Calculated properties

Within DFT-PBE, LiYMgNiAl2 (No. 63) is found to have a crystal density of 3.36 g/cm3, a cohesive energy of 3.55 eV atom⁻¹ and a total density of states (TDOS) at E_F of 0.62 per eV per atom.
Within r²SCAN+U, Na2Ta2V2O11 (No. 166) is found to have a crystal density of 4.89 g/cm3 and an energy above the convex hull of competing phases of 55 meV per atom.
CrTeI (No. 51) was studied in r²SCAN+rVV10, where its crystal density equals 5.82 g/cm3, its energy above the convex hull of competing phases equals 67 meV per atom, its cohesive energy equals 3.04 eV atom⁻¹ and its total density of states (TDOS) at E_F equals 0.15 per eV per atom.
Cs5Co3O8 (C2) was studied in r²SCAN+U, where its crystal density equals 4.70 g/cm3 and its energy above the convex hull of competing phases equals 90 meV per atom.
Y2PtSi3 (No. 69) was studied in DFT-r2SCAN, where its crystal density equals 6.49 g/cm3, its energy above the convex hull of competing phases equals -95 meV per atom, its cohesive energy equals 5.75 eV atom⁻¹ and its total density of states (TDOS) at E_F equals 0.43 per eV per atom.
Ni3US4 (Pm-3n) (no spin) was studied in DFT-r2SCAN, where its crystal density equals 7.24 g/cm3, its cohesive energy equals 4.74 eV atom⁻¹ and its total density of states (TDOS) at E_F equals 1.042 per eV per atom.
Within r²SCAN+U+rVV10, NiMn12Cl21F5 (No. 1) is found to have a crystal density of 3.06 g/cm3 and an energy above the convex hull of competing phases of 34 meV per atom.
Within DFT-r2SCAN, Li11Pt5 (No. 221) is found to have a crystal density of 8.24 g/cm3, an energy above the convex hull of competing phases of 65 meV per atom, a cohesive energy of 3.32 eV atom⁻¹ and a total density of states (TDOS) at E_F of 0.24 per eV per atom.